Calculated properties

When La₃Co₄Sn₄ in #217 is calculated with r2SCAN + spin-orbit coupling, the Co orbital moment for magnetization along the b axis is 0.069 μ_B and the m_orb(Co) for M ∥ a is 0.080 μ_B.
We ran r2SCAN+rVV10 on Y₆SnAs₂Te₃ in #12 and found that its closest Y–As contact distance is 2.86 Å, its closest Y–Sn contact distance is 2.98 Å and its closest Y–Te contact distance is 3.08 Å.
When Ti₂PtAuAl₂ in #187 is calculated with r2SCAN, the 3p orbital population per Al atom (occupied states) is 2.6 and the occupied Al 3p band center relative to the Fermi level is -3.53 eV.
When La₂PdZn₇ in #115 is calculated with r2SCAN, the magnitude of the Pd quadrupole coupling constant is 144 MHz and the highest nuclear quadrupole resonance frequency of palladium is 43.1 MHz.
When Cu₂PtSe₄ in #74 is calculated with r2SCAN, the L* is 75, the colour parameter a* is -1, the b* (CIELAB color) is 3 and the chroma C* is 3.
When pseudobrookite-type CoTi₂O₅ is calculated with r2SCAN+U, the CBM effective mass is 3.00 mₑ.
We ran r2SCAN on BaAg5Sn7 in Imm2 and found that its resistivity × MFP, worst axis is 23.4 ×10⁻¹⁶ Ω m².
We ran HSE06 on MnNpTiO₆ in #163 and found that its max. abs. magnetic moment per Mn atom (within atomic spheres) is 4.32 μ_B and its max. abs. magnetic moment per Np atom (within atomic spheres) is 1.13 μ_B.
We ran r2SCAN on B1 LuS and found that its C11 is 275 GPa, its C12 is 29.5 GPa and its C44 is 24.9 GPa.
We ran r2SCAN on Sr2Pt3InAl4 in P-4m2 and found that its L* is 84, its colour parameter a* is -2, its b* (CIELAB color) is 7 and its chroma C* is 8.
When Ba₃Zn in #63 is calculated with r2SCAN+rVV10, the magnetization is 0.045 T and the Fermi-level spin polarization is 23 %.
We ran HSE06 on Ba3PtS2 in Immm and found that its computed band gap is 2.56 eV.
We ran r2SCAN on Au₅In₃ in #63 and found that its computed band gap with SOC is 0.00 eV.
We ran r2SCAN on Zr₃Ni₆As₅ in #59 and found that its bare plasma frequency ωpl is 2.61 eV, its rms Fermi velocity ⟨v_F²⟩^(1/2) is 2.82 ×10⁵ m/s, its figure of merit ρ0λ is 21.9 ×10⁻¹⁶ Ω m², its minimum plasma frequency is 1.98 eV, its largest intraband plasma frequency is 3.34 eV and its resistivity–mean free path product along the best axis is 14.1 ×10⁻¹⁶ Ω m².
We ran r2SCAN on Nb₆IrSb in #200 and found that its 4d orbital population per Nb atom (occupied states) is 4.3, its occupied Nb 4d band center relative to the Fermi level is -2.29 eV, its 5d orbital population per Ir atom (occupied states) is 7.7, its occupied Ir 5d band center relative to the Fermi level is -3.44 eV, its 5s orbital population per Sb atom (occupied states) is 1.3 and its occupied Sb 5s band center relative to the Fermi level is -11.07 eV.
We ran r2SCAN on CaRh₃SnGe in #187 and found that its cell volume per atom is 18.4 Å³ per atom.
We ran r2SCAN+rVV10 on Ac₂MgN₂Br₂ in #139 and found that its ab-plane effective electron mass is 1.2 mₑ and its conduction-band effective mass along c is 0.23 mₑ.
We ran r2SCAN+rVV10 on K₃Ce₃InSe₈ in #166 and found that its mean atoms-in-molecules (AIM) basin volume for K is 22.1 Å^3, its mean atoms-in-molecules (AIM) basin volume for Ce is 20.6 Å^3, its mean atoms-in-molecules (AIM) basin volume for In is 17.6 Å^3 and its mean atoms-in-molecules (AIM) basin volume for Se is 39.6 Å^3.
We ran r2SCAN on Tb₃Si₂S₈I in #15 (remark: 4f levels left out) and found that its band gap pressure coefficient is -8.9 meV/GPa, its computed volume deformation potential of the band gap aV is 0.52 eV, its computed rate of change of the minimum vertical gap with the natural logarithm of volume is 0.52 eV and its bulk modulus B is 58.6 GPa.
We ran r2SCAN shifted to the HSE06 gap + spin-orbit coupling on Li₂U₄W₄O₂₅ in #15 and found that its static refractive index n(0) is 2.03, its clamped-ion dielectric permittivity ε(∞) is 4.14, its real refractive index (589 nm) is 2.10, its long-wavelength birefringence is 0.068, its birefringence at a wavelength of 589 nm is 0.078 and its V-number is 21.
When RbAm2F8 in C2/m is calculated with r2SCAN, the maximum integrated spin magnetization within an atomic sphere is 5.02 μ_B.
When Y₃Te₂S in #12 is calculated with r2SCAN+rVV10, the enthalpy of formation is -1.79 eV per atom.
When Rb₂Th₂S₅ in #64 is calculated with r2SCAN+rVV10 shifted to the HSE06 gap, the static refractive index n(0) is 2.36, the clamped-ion dielectric permittivity ε(∞) is 5.58, the real refractive index (589 nm) is 2.52, the long-wavelength birefringence is 0.216, the birefringence at a wavelength of 589 nm is 0.303 and the direct-transition absorption onset at α = 1 × 10⁴ cm⁻¹ is 3.07 eV.
When YbNiGa₄ in #63 is calculated with r2SCAN, the cell volume per atom is 16.6 Å³ per atom.